According to DFT-r2SCAN, AlIn2Pd8 in Immm has a states at the Fermi level of 0.29 per eV per atom.
According to DFT-r2SCAN, Tl3BO3 in P63/m has a mean Bader charge (Tl) of 0.68 e, a mean Bader charge (B) of 2.39 e and a mean Bader charge (O) of -1.48 e.
According to r2SCAN+U, Tl2CuF4 in I4/mmm has a mean Bader charge (Tl) of 0.87 e, a mean Bader charge (Cu) of 1.42 e and a mean Bader charge (F) of -0.79 e.
According to DFT-r2SCAN, GaSiSrZn2 in I4mm has a states at the Fermi level per eV per atom of its element (Sr 4d) of 0.31, a states at the Fermi level per eV per atom of its element (Zn 3d) of 0.010, a states at the Fermi level per eV per atom of its element (Ga 4s) of 0.017, a states at the Fermi level per eV per atom of its element (Ga 4p) of 0.40 and a states at the Fermi level per eV per atom of its element (Si 3p) of 0.20.
At the DFT-r2SCAN level, Ti3Mo in Fm-3m shows a reflectance (450 nm) of 48 %, a reflectance (550 nm) of 52 %, a reflectance (633 nm) of 53 % and a reflectance (650 nm) of 54 %.
According to r2SCAN+U, AsKNiO4 in R-3 has an electron density of states mass of 0.46 m_e, an effective density of conduction states at 300 K of 7.9e+18 per cm³, a distance to the next conduction band of its spin of 0.50 eV, a hole mass of 12 m_e, a hole density of states mass of 12 m_e and an effective density of valence states at 300 K of 1.1e+21 per cm³.
According to DFT-r2SCAN, Mg3PdGa3Si2 in P-62m has a field gradient Vzz (Si) of -1.98 ×10²¹ V/m² and a field gradient's asymmetry (Si) of 0.00.
According to DFT-r2SCAN, Zr2MoGa2 in P4/mbm has a formation energy of -0.51 eV/atom.
At the DFT-r2SCAN level, In3PdSr in I4mm shows a permittivity at 633 nm (ε1) of -13 and a permittivity at 633 nm (ε2) of 11.
According to r2SCAN+rVV10, La4S7Sc in Cm has a formation energy of -2.43 eV/atom.
According to DFT-r2SCAN, MnGa3 in P42/mnm has a log moment slope with log volume of 2.67 and a hydrostatic bulk modulus of 80.3 GPa.
According to r2SCAN+U, AgCl8K2U in P2/m has a sizes of spin moments (with spin-orbit coupling, U) of 1.03 μB and a net spin moment (with spin-orbit coupling) of 0.93 μB per formula unit.
At the DFT-r2SCAN level, As4HfNi3PdTi2 in Pm shows a nearest neighbours (Ni–As) of 2.31 Å, a nearest neighbours (Pd–As) of 2.50 Å, a nearest neighbours (Ti–As) of 2.50 Å and a nearest neighbours (Hf–As) of 2.71 Å.
At the r2SCAN+rVV10 level, Ca8Bi3Sb3 in C2 shows a bulk modulus of 41 GPa.
According to DFT-r2SCAN, Ca6NRh2 in P2_1/c has a bulk modulus of 41 GPa.
At the DFT-r2SCAN level, BaCu2 in P6/mmm shows a states at the Fermi level per eV per atom of its element (Ba 5d) of 0.65 and a states at the Fermi level per eV per atom of its element (Cu 3d) of 0.052.
According to DFT-r2SCAN, AuCuTi2 in P4mm has a resistivity times mean free path along worst axis of 24.1 ×10⁻¹⁶ Ω m².
According to r2SCAN+rVV10, Bi3Sr in Pm-3m has an absorption of a small sphere in water (400 to 700 nm) of 14 μm²/μm³ and an absorption of a small sphere in water (700 to 1350 nm) of 2.8 μm²/μm³.
According to DFT-r2SCAN, MnPd14Cu in P4/mmm has a magnetisation of 0.41 T and a spin polarisation at Fermi level of -28 %.
At the r2SCAN+rVV10 level, Ag3CsNd2Te5 in Cmcm (remark: 4f levels left out) shows an energy above hull of 0.0 meV/atom, a density of 6.55 g/cm³ and a formation energy with spin-orbit coupling of -1.061 eV/atom.
At the DFT-r2SCAN level, Ba2In7Zn in P-4m2 shows a formation energy of -0.48 eV/atom.
At the DFT-r2SCAN level, LaFe2SiP in I4mm shows a mean Bader charge (La) of 1.50 e, a mean Bader charge (Fe) of 0.13 e, a mean Bader charge (Si) of -0.59 e and a mean Bader charge (P) of -1.18 e.
At the DFT-r2SCAN level, Cu6Sb4Sr in P-6 shows a states at the Fermi level per eV per atom of its element (Sr 4d) of 0.32, a states at the Fermi level per eV per atom of its element (Cu 3d) of 0.13, a states at the Fermi level per eV per atom of its element (Sb 5s) of 0.067 and a states at the Fermi level per eV per atom of its element (Sb 5p) of 0.54.
According to DFT-r2SCAN, La3In2 in P4/mbm has a mean Bader basin volume (La) of 31.0 Å³ and a mean Bader basin volume (In) of 39.2 Å³.
According to DFT-r2SCAN, AlAuY in P-62m has a colour CIELAB (L*) of 77, a colour CIELAB (a*) of 1, a colour CIELAB (b*) of 5 and a colour CIELAB (C*) of 5.
According to DFT-r2SCAN, Hf2Nd2O5S2 in I4/mmm has an electron density of states mass of 0.98 m_e, an effective density of conduction states at 300 K of 2.4e+19 per cm³, a distance to the next conduction band of 0.45 eV, a hole mass of 0.71 m_e, a hole density of states mass of 2.5 m_e and an effective density of valence states at 300 K of 9.9e+19 per cm³.
According to r2SCAN+U, BaFe2CmO5 in P4/mmm has a sizes of spin moments (with spin-orbit coupling, Fe) of 3.69 μB and a sizes of spin moments (with spin-orbit coupling, Cm) of 6.33 μB.
According to r2SCAN+U, Mn3O8Zn3 in C2/m has a gap slope with pressure of -0.7 meV/GPa, a calculated gap slope with log volume of 0.13 eV, a calculated least direct gap slope with log volume of 0.73 eV, a log moment slope with log volume of 0.29 and a hydrostatic bulk modulus of 177 GPa.
At the r2SCAN+U level, MnCr2VO8 in Cmmm shows a colour CIELAB (L*) of 56, a colour CIELAB (a*) of 7, a colour CIELAB (b*) of -11 and a colour CIELAB (C*) of 13.
At the r2SCAN+rVV10 level, ordered K0.5Na0.5Br in R-3m shows a nearest neighbours (Na–Br) of 3.00 Å and a nearest neighbours (K–Br) of 3.23 Å.
At the r2SCAN shifted to the HSE06 gap+SOC level, Bi2CuS5Sc in Cmc2_1 shows a refractive index at 589 nm (along a) of 3.74, a refractive index at 589 nm (along b) of 3.57 and a refractive index at 589 nm (along c) of 3.64.
According to DFT-r2SCAN, AgAl2Co in P4/mmm has a shear modulus of 67.5 GPa, a Young's modulus of 174 GPa, a Poisson ratio of 0.29, a density of 6.65 g/cm³, a hydrostatic bulk modulus of 133 GPa and a universal anisotropy index of 1.0.